DFT results

GGA-PBEsol predicts that the (110) surface of Pd₈Si₂P (space group No. 12) (slab thickness = 7.7 Å) has a N(E) within ~0.2 eV of EF of 0.397 states/eV per atom. r²SCAN gives Sn₃Zr₈SiGe₄ (space group No. 8) an average bond length from Si to its 9 closest atoms of 2.767 Å and an average bond length from Sn to its 9 closest atoms of 2.917 Å.